Task: estimate the rSCAN result for hexagonal CuAg<sub>3</sub> [P-6m2].
Answer: atomic volume 16 Å³/atom

Task: estimate the SCAN result for cubic NiCu [Pm-3m].
Answer: ΔH<sub>f</sub> 0.1 eV per atom

Task: estimate the PBEsol result for orthorhombic Sr<sub>6</sub>PtAg [Amm2].
Answer: bulk modulus K 20 GPa

Q: What does PBEsol give for rhombohedral LuGaCO [R-3m]?
A: The bulk modulus K is 165 GPa.